Simulation summary

formula  symmetry  system  functional  remark  result
EuInAlGe2  P3m1  -  HSE06  -  softest optical mode frequency at q = 0 (negative if unstable) 61.16 cm⁻¹
Ti-Cr-Ru-Ir compound TiCrRu₅Ir  Amm2  external pressure of 16 GPa  r2SCAN  -  cell parameter a 3.712 Å; b-axis lattice constant 7.491 Å; lattice parameter c 7.472 Å; density 12.74 g cm⁻³; mean nearest-neighbor separation 2.571 Å; d_min(Cr–first shell) 2.542 Å
rhombohedral CrLaO₃  -  -  r2SCAN  not the ground state  net spin moment 0.60 Bohr magnetons per atom
SrPbO₂ (strontium lead oxide)  Pmc2₁  -  rVV10  -  average electron effective mass 0.26 m0
Ca-Pd-Li compound Ca₂Pd₂Li  Immm  -  MACE-MPA-0 (machine-learned potential)  -  formation energy from the elements -0.63 eV per atom
Mg-Ir-Zn compound MgIrZn₂  I4/mmm  -  rSCAN  -  DOS near E_F (about ±0.2 eV) 0.335 states/eV per atom; mean carrier speed at the Fermi energy 7.223 10⁵ m/s
MgBeGe₂As₄  I-42m  -  PET-OMat-S (machine-learned potential)  -  mean atomic volume 22.8 Å³/atom
La₃Lu₃Bi₂O₆ (lanthanum lutetium bismuth oxide)  Cm  -  HSE06  doubtful  average electron effective mass 2.20 m0